pristine (100) surface of TiN, tricarbonyl(trimethylenemethane)ruthenium adsorbed on a full inhibitor layer of ethanol (bound by EtOH → C2H5O* + ½ H2; 6.7 per nm²), surface cell area 1.78 nm²
functional: optB88-vdW//r2SCAN+rVV10
remark: not checked against measurements; its electronic state is in doubt
molecular E_ads, negative for exothermic adsorption: -0.53 eV

polar orthorhombic (Pca21) ZrO2 with Ti on 6.25% of the cation sites, (001) film at +2% biaxial strain, one quasi-random Zr30Ti2O64 cell, uniform polarization reversal with the polar and spacer layers swapping roles
functional: r²SCAN
remark: not checked against measurements
energy of the switched state relative to the initial state, with the dopant sites unchanged: 0.0 meV per formula unit
Psp (half the switching charge along c): 37.3 μC/cm2